Calculations on a neutral missing Ac atom in rhombohedral Ac2SH4 in #166 (49-atom supercell) with TASK yield a M_tot per cell of 2.986 Bohr magnetons and a largest atomic spin magnetic moment of 0.098 Bohr magnetons. Calculations on a (110)-oriented surface of tetragonal FePd8 in #139 (slab thickness = 11.6 Å) with HSE06 yield a theoretical band gap of 0.0 eV. Calculations on rhombohedral Ti4CuAl3 in #160 with r²SCAN yield a cell volume per atom of 16 Å3/atom. Calculations on a (110)-oriented surface of tetragonal RhNiCu4 in #123 (slab thickness = 5.4 Å) with LDA yield a spin polarization around the Fermi energy of -12.79 % and a largest atomic spin magnetic moment of 0.157 Bohr magnetons. With PET-OMat-S (machine-learned potential), we obtain for trigonal Cd2ZnS2Te in #156 a ΔE_f of -0.6 eV/atom. Calculations on the (100) surface of Yb3Co in Pnma (10.7 Å film) with r2SCAN+rVV10 (remark: doubtful: it includes the strain energy of another functional's geometry) yield a surface energy per unit area of 1.2 J/m2. With PET-OMat-S (machine-learned potential), we obtain for monoclinic Pt3PdCoNiSi6 in #6 a Hill-averaged shear modulus G_H of 60.97 GPa, a Hill Young's modulus E_H of 163.7 GPa, a Γ-point frequency of the computational cell's topmost phonon branch of 396.9 1/cm, an enthalpy of mixing ΔH_mix from the Pmm2 end members Pt3PdNi2Si6 and Pt3PdCo2Si6 of -5.058 meV atom⁻¹, a Poisson's ratio (Voigt–Reuss–Hill average) of 0.342 and a polycrystalline longitudinal elastic wave velocity v_l of 5.071 km/s. With r²SCAN, we obtain for a neutral missing Sb atom (next to 3 Al and 1 Ga) in rhombohedral Ga4Al3Sb7 in #146 (28-atom supercell) an average displacement of first-nearest-neighbor atoms away from the defect site of -0.275 Å and a largest atomic shift in the host crystal of 0.538 Å.